magnesium aluminum oxide spinel (Fd-3m, No. 227), vanadium atom occupying a magnesium lattice site by HSE06 => closest vanadium–oxygen distance, charge state +3 1.71 angstrom, off-centre displacement of the V atom at charge +3 0.01 angstrom, closest vanadium–oxygen distance, charge state +2 1.79 angstrom, off-centre displacement of the V atom at charge +2 0.00 angstrom, closest vanadium–oxygen distance, charge state +1 1.89 angstrom, off-centre displacement of the V atom at charge +1 0.00 angstrom